Computed values

aqueous [Hf(C4H6NO4)(OH)3(H2O)2], distorted octahedral, singlet, ligand bound by 1 carboxyl O, protonated at amine N; ligand, in any protonation state: L-aspartate
functional: ωB97M-V/SMD//B3LYP-D4 with no outer waters
intrinsic atomic orbital charge on Hf: 1.72 e
intrinsic atomic orbital charge on the L-aspartate ligand: -0.48 e
mean intrinsic atomic orbital charge per water ligand: 0.11 e
mean intrinsic atomic orbital charge per hydroxide ligand: -0.48 e
intrinsic atomic orbital charge on the most positive H: 0.431 e